Calculated properties

We ran ωB97M-V//ωB97X-D3(BJ) on removal of a neutral NH2 fragment from RuCl3(NH2)⁺ in vacuum to leave RuCl3⁺ (remark: not checked against measurements) and found that its fragmentation energy at 0 K is 3.05 eV. We ran ωB97M-V//ωB97X-D3(BJ) on the gas-phase dissociation HfCpH3⁺ (rearranged) → HfH3⁺ + Cp (remark: not checked against measurements) and found that its fragmentation energy at 0 K is 4.32 eV. When removal of a neutral OH fragment from V(OH)2⁺ in vacuum to leave V(OH)⁺ is calculated with ωB97M-V//ωB97X-D3(BJ) (remark: not checked against measurements), the fragmentation energy at 0 K is 4.29 eV. When the gas-phase dissociation SiF3Cl⁻ → SiF2Cl + F⁻ is calculated with ωB97M-V//ωB97X-D3(BJ) (remark: not checked against measurements), the fragmentation energy at 0 K is 3.66 eV. When the gas-phase dissociation GeCl3(OEt)⁺ → GeCl3 + OEt⁺ (rearranged) is calculated with ωB97M-V//ωB97X-D3(BJ) (remark: not checked against measurements; the ion is at best metastable), the fragmentation energy at 0 K is -0.20 eV. We ran ωB97M-V//ωB97X-D3(BJ) on the gas-phase dissociation TaCl2Br2⁺ → TaClBr2⁺ + Cl (remark: not checked against measurements) and found that its fragmentation energy at 0 K is 4.70 eV. When the gas-phase dissociation Al(MeCp)Me⁺ → AlMe + MeCp⁺ is calculated with ωB97M-V//ωB97X-D3(BJ) (remark: not checked against measurements; a ground state's spin is unsure), the fragmentation energy at 0 K is 5.03 eV. When the gas-phase dissociation WO2Me⁺ → WO2⁺ + CH3 is calculated with ωB97M-V//ωB97X-D3(BJ) (remark: not checked against measurements), the fragmentation energy at 0 K is 3.53 eV. We ran ωB97M-V//ωB97X-D3(BJ) on the separation of Ru(OAc)⁺ into Ru⁺ and OAc fragments in vacuum (remark: not checked against measurements; an atom's spin-orbit lowering may be too small) and found that its fragmentation energy at 0 K is 3.42 eV. When the gas-phase dissociation IrCl3Br⁻ → IrCl3⁻ + Br is calculated with ωB97M-V//ωB97X-D3(BJ) (remark: not checked against measurements; includes a large, rough spin-orbit shift; a ground state's spin is unsure), the fragmentation energy at 0 K is 2.76 eV. When the gas-phase dissociation Ta(NtBu)(NH2)2⁺ → Ta(NtBu)(NH2) + NH2⁺ is calculated with ωB97M-V//ωB97X-D3(BJ) (remark: not checked against measurements), the fragmentation energy at 0 K is 9.30 eV. When the gas-phase dissociation WClBr⁻ → WBr⁻ + Cl is calculated with ωB97M-V//ωB97X-D3(BJ) (remark: not checked against measurements; a ground state's spin is unsure; the ion may have a lower form), the fragmentation energy at 0 K is 4.69 eV. We ran ωB97M-V//ωB97X-D3(BJ) on the gas-phase dissociation CNMe⁻ (in loosely held pieces) → CH2NC⁻ + H (parent molecule: methyl isocyanide) (remark: not checked against measurements; the ion is at best metastable; a dipole-bound anion wouldn't show in this basis) and found that its fragmentation energy at 0 K is 2.74 eV. We ran ωB97M-V//ωB97X-D3(BJ) on the gas-phase dissociation Mg(vinyl)Cl⁻ → Mg(vinyl) + Cl⁻ (remark: not checked against measurements) and found that its fragmentation energy at 0 K is 1.89 eV. When the gas-phase unimolecular decomposition of the GeHI cation to GeH + I⁺ is calculated with ωB97M-V//ωB97X-D3(BJ) (remark: not checked against measurements), the fragmentation energy at 0 K is 4.09 eV. When the gas-phase dissociation InHMeCl⁺ → InHMe⁺ + Cl is calculated with ωB97M-V//ωB97X-D3(BJ) (remark: not checked against measurements), the fragmentation energy at 0 K is 1.20 eV. When the gas-phase dissociation Ru(allyl)Cl(CO)2⁻ → Ru(allyl)(CO)2⁻ + Cl is calculated with ωB97M-V//ωB97X-D3(BJ) (remark: not checked against measurements), the fragmentation energy at 0 K is 3.50 eV. We ran ωB97M-V//ωB97X-D3(BJ) on the gas-phase dissociation Hf(NEtMe)4⁺ → Hf(NEtMe)3⁺ (rearranged) + NEtMe (remark: not checked against measurements) and found that its fragmentation energy at 0 K is 2.12 eV. When the gas-phase dissociation Nb(OMe)3⁻ → Nb(OMe)2 + OCH3⁻ is calculated with ωB97M-V//ωB97X-D3(BJ) (remark: not checked against measurements), the fragmentation energy at 0 K is 2.70 eV. We ran ωB97M-V//ωB97X-D3(BJ) on the gas-phase reaction Ni(CO)3(PF3)⁻ → Ni(CO)2(PF3)⁻ + CO (remark: not checked against measurements) and found that its fragmentation energy at 0 K is 0.07 eV. We ran ωB97M-V//ωB97X-D3(BJ) on the gas-phase dissociation RhCp(PH3)⁺ → Rh(PH3) + Cp⁺ (remark: not checked against measurements) and found that its fragmentation energy at 0 K is 4.99 eV. When the dissociation of MnCl(CO)4⁺ into MnCl(CO)3 and CO⁺ in the gas phase is calculated with ωB97M-V//ωB97X-D3(BJ) (remark: not checked against measurements; far from the other functionals), the fragmentation energy at 0 K is 7.82 eV. When the gas-phase dissociation GeCl2(OMe)⁻ → GeCl(OMe) + Cl⁻ is calculated with ωB97M-V//ωB97X-D3(BJ) (remark: not checked against measurements), the fragmentation energy at 0 K is 1.77 eV. We ran ωB97M-V//ωB97X-D3(BJ) on the gas-phase dissociation GeMeF3⁺ → GeF3⁺ + CH3 (remark: not checked against measurements) and found that its fragmentation energy at 0 K is 1.83 eV. We ran ωB97M-V//ωB97X-D3(BJ) on the gas-phase dissociation Mo(EtCp)(CO)⁺ → Mo(EtCp) + CO⁺ (remark: not checked against measurements) and found that its fragmentation energy at 0 K is 10.21 eV. We ran ωB97M-V//ωB97X-D3(BJ) on anion fragmentation (SnCl3(OSiH3)⁻ → SnCl3 + SiH3O⁻, gas phase) (remark: not checked against measurements) and found that its fragmentation energy at 0 K is 3.02 eV. When PFCl⁻(g) → PCl⁻(g) + F(g) is calculated with ωB97M-V//ωB97X-D3(BJ) (remark: not checked against measurements), the fragmentation energy at 0 K is 4.97 eV. When anion dissociation (SnH2⁻ → SnH + H⁻, gas phase) is calculated with ωB97M-V//ωB97X-D3(BJ) (remark: not checked against measurements), the fragmentation energy at 0 K is 2.96 eV. We ran ωB97M-V//ωB97X-D3(BJ) on the gas-phase dissociation InMe(OH)⁺ → In(OH) + CH3⁺ (remark: not checked against measurements) and found that its fragmentation energy at 0 K is 3.75 eV. We ran ωB97M-V//ωB97X-D3(BJ) on the unimolecular decomposition of the free GeClI3 cation to I + GeClI2⁺ (remark: not checked against measurements) and found that its fragmentation energy at 0 K is 0.79 eV. We ran ωB97M-V//ωB97X-D3(BJ) on CH2FO⁻(g) → HCOF⁻(g) + H(g) (parent molecule: fluoromethoxy radical) (remark: not checked against measurements) and found that its fragmentation energy at 0 K is 3.51 eV. We ran ωB97M-V//ωB97X-D3(BJ) on the gas-phase dissociation Hf(NH2)(NMe2)3⁻ → Hf(NMe2)3 + NH2⁻ (remark: not checked against measurements; the ion is at best metastable) and found that its fragmentation energy at 0 K is 3.25 eV.